Computed values

When gaseous Zr(OMe)3(PH3) (name: trimethoxo(phosphine)zirconium) is calculated with ωB97M-V//ωB97X-D3(BJ) (remark: not checked against measurements), the adiabatic electron affinity EA_ad (anion fragments into a weakly bound complex) is 0.28 eV. We ran ωB97M-V//ωB97X-D3(BJ) on gaseous YCpBr (name: bromo(cyclopentadienyl)yttrium) (remark: not checked against measurements) and found that its adiabatic electron affinity Eea is 0.85 eV. We ran ωB97M-V//ωB97X-D3(BJ) on gaseous AlMe2(hmds) (name: (bis(trimethylsilyl)amido)dimethylaluminium) (remark: not checked against measurements; the ion is at best metastable) and found that its adiabatic electron affinity Eea is -0.15 eV and its VDE (anion) is 0.95 eV. When gaseous P(OH)(OiPr) (name: hydroxo(isopropoxo)phosphorus) is calculated with ωB97M-V//ωB97X-D3(BJ) (remark: not checked against measurements; a ground state's spin is unsure), the adiabatic electron affinity EA_ad (anion fragments into a weakly bound complex) is 0.51 eV. When gaseous NbO (name: niobium monoxide) is calculated with ωB97M-V//ωB97X-D3(BJ), the adiabatic electron affinity Eea is 1.16 eV.